DFT (r2SCAN) run on nitrogen dangling bond with three Ga neighbours plus an added H atom, near the interface of Si₃N₄ grown on the polar faces of GaN, 1.1 Å into the GaN from interface 2, the N face, (000-1), of GaN against Si3N4 (remark: one site in one model; a lower structure may be missing; not checked against measurements) finished: hydrogen binding energy relative to the interstitial 4.9 Å inside GaN, with the Fermi level at the valence band maximum of GaN (positive if bound) = 1.69 eV, dissociation energy to interstitial H 4.9 Å inside the GaN, Fermi level at the middle of the GaN band gap = 2.56 eV, hydrogen binding energy (> 0 if bound) relative to the interstitial 4.9 Å within GaN, EF at the CBM of GaN = 2.56 eV